At the scalar-relativistic ωB97M-V level, an isolated pair of neutral Te and I atoms (lowest electronic state found, relative to the separate atoms) (remark: not checked against measurements) shows an interaction energy ΔE_int at 0.8 Å of 793.4 eV, an interaction energy ΔE_int at 0.9 Å of 507.0 eV, an interaction energy ΔE_int at 1 Å of 326.3 eV, an interaction energy ΔE_int at 1.1 Å of 214.4 eV, an interaction energy ΔE_int at 1.2 Å of 144.3 eV and an interaction energy ΔE_int at 1.3 Å of 98.91 eV.